Computed values

formula; space group; case; method; remark; result
Ga2HgS2Se2; C2, monoclinic; +1.5% shear strain between [100] and [010]; r2SCAN; -; "nearest-neighbor distance averaged over all atoms 2.368 angstrom; shortest bond length from Se to its first coordination sphere 2.408 angstrom; maximum distance from Se to its first-shell neighbors 2.659 angstrom"
Cu2GeHgSSeTe2; Cm, monoclinic; +2.4% uniaxial strain along [001], other dimensions held; r2SCAN; -; "nearest-neighbor distance averaged over all atoms 2.442 angstrom; shortest bond length from Ge to its first coordination sphere 2.300 angstrom; maximum distance from Ge to its first-shell neighbors 2.622 angstrom"
Ag3SO4F; P-43m; on the lattice of Ag3SeO4F; r2SCAN; -; "nearest-neighbor distance averaged over all atoms 1.958 angstrom; mean S-site bond distance (CN = 4) 1.491 angstrom"
AuMg3Rh2; Cmmm, orthorhombic; on the lattice of Mg3Rh2Ni; r2SCAN; -; "nearest-neighbor distance averaged over all atoms 2.624 angstrom; mean Au-site bond distance (CN = 8) 2.695 angstrom"
Cu4LiZr; F-43m, cubic; +1.5% shear strain between [110] and [001]; r2SCAN; -; "nearest-neighbor distance averaged over all atoms 2.562 angstrom; shortest bond length from Cu to its first coordination sphere 2.416 angstrom; maximum distance from Cu to its first-shell neighbors 2.478 angstrom"
SnHfO3; R3c; on the lattice of ZnHfO3; r2SCAN; -; "nearest-neighbor distance averaged over all atoms 2.012 angstrom; mean Sn-site bond distance (CN = 3) 2.355 angstrom"
Mg2Hg2S3Se; R3m; -3% biaxial strain in the (11-20) plane, other dimensions held; HSE06; -; "nearest-neighbor distance averaged over all atoms 2.454 angstrom; shortest bond length from Mg to its first coordination sphere 2.405 angstrom; maximum distance from Mg to its first-shell neighbors 2.525 angstrom"
C2Sc2Ti; C2/c, monoclinic; on the lattice of Sc2VC2; r2SCAN; -; "nearest-neighbor distance averaged over all atoms 2.147 angstrom; mean Ti-site bond distance (CN = 4) 2.082 angstrom"
VPdGa2; P4/mmm; on the lattice of VNiGa2; r2SCAN; -; "nearest-neighbor distance averaged over all atoms 2.586 angstrom; mean Pd-site bond distance (CN = 12) 2.628 angstrom"
VTe2 (vanadium(IV) telluride); P-3m1, trigonal; +3.6% shear strain between [1-100] and [0001]; rVV10; -; "nearest-neighbor distance averaged over all atoms 2.738 angstrom; shortest bond length from Te to its first coordination sphere 2.738 angstrom; maximum distance from Te to its first-shell neighbors 2.747 angstrom"
ordered RbIBr0.5Cl0.5; Cm, monoclinic; +1.12% shear strain between [001] and [010]; r2SCAN; -; "nearest-neighbor distance averaged over all atoms 3.082 angstrom; shortest bond length from Rb to its first coordination sphere 3.340 angstrom; maximum distance from Rb to its first-shell neighbors 3.878 angstrom"
Ga3NO3; R-3m, rhombohedral; on the lattice of Al3NO3; r2SCAN; -; "nearest-neighbor distance averaged over all atoms 1.840 angstrom; average distance from the Ga site to its first coordination shell 1.914 angstrom"
AsAuSr2; R-3m, rhombohedral; on the lattice of Sr2AuP; r2SCAN; -; "nearest-neighbor distance averaged over all atoms 3.108 angstrom; mean As-site bond distance (CN = 6) 3.052 angstrom"
Ga5AlP2As4; R3; +3.6% uniaxial strain along [1-100], other dimensions held; HSE06; -; "nearest-neighbor distance averaged over all atoms 2.428 angstrom; shortest bond length from P to its first coordination sphere 2.400 angstrom; maximum distance from P to its first-shell neighbors 2.437 angstrom"
AlHg3La; I4mm, tetragonal; on the lattice of LaZn3Al; r2SCAN; -; "nearest-neighbor distance averaged over all atoms 2.588 angstrom; average distance from the Hg site to its first coordination shell 2.626 angstrom"
AgCuS (copper silver sulfide); P6_3/mmc, hexagonal; on the lattice of NaCuS; r2SCAN; -; "nearest-neighbor distance averaged over all atoms 2.507 angstrom; mean Ag-site bond distance (CN = 12) 3.021 angstrom"
Ni3Sn4; C2/m, monoclinic; +3.6% shear strain between [010] and [100]; r2SCAN; -; "nearest-neighbor distance averaged over all atoms 2.573 angstrom; shortest bond length from Sn to its first coordination sphere 2.534 angstrom; maximum distance from Sn to its first-shell neighbors 2.945 angstrom"
As2SSc3; Immm, orthorhombic; -3% biaxial strain in the (100) plane, other dimensions held; r2SCAN; -; "nearest-neighbor distance averaged over all atoms 2.616 angstrom; shortest bond length from Sc to its first coordination sphere 2.616 angstrom; maximum distance from Sc to its first-shell neighbors 2.663 angstrom"
ordered Ge0.5Si0.5O2; Cmmm, orthorhombic; on the lattice of SnSiO4; r2SCAN; -; "nearest-neighbor distance averaged over all atoms 1.888 angstrom; mean Ge-site bond distance (CN = 6) 1.971 angstrom"
Co2LaSn2Zr; P-3m1, trigonal; on the lattice of LaZrCo2Ge2; r2SCAN; -; "nearest-neighbor distance averaged over all atoms 2.649 angstrom; mean Sn-site bond distance (CN = 4) 2.578 angstrom"
AsLa2O2; I4/mmm, tetragonal; on the lattice of Y2AsO2; PBEsol; -; "nearest-neighbor distance averaged over all atoms 2.466 angstrom; mean La-site bond distance (CN = 4) 2.272 angstrom"
HgSn; Pm-3m, cubic; -; r2SCAN; doubtful; nearest-neighbor distance averaged over all atoms 3.224 angstrom
InAg2Bi; Pmmn; -; PBEsol; doubtful; "nearest-neighbor distance averaged over all atoms 2.864 angstrom; unit-cell parameter b 5.689 angstrom"
LuO (lutetium monoxide); P6_3/mmc, hexagonal; on the lattice of ScO; r2SCAN; -; "nearest-neighbor distance averaged over all atoms 2.229 angstrom; mean Lu-site bond distance (CN = 6) 2.229 angstrom"